Simulation summary

formula	system	method	length of the newly formed Al–F bond in the product [Å]
α-Al2O3(1-102) hydroxylated to 4.1 terminal OH and 4.1 bridging OH per nm²	etch step *Al + *OH + HF(g) + HF(g) → *Al-F + HF(g) + H2O(g) (HF turning OH into H2O, with a second HF as the proton's relay), supercell cross-section 1.22 nm²	r²SCAN+rVV10	1.73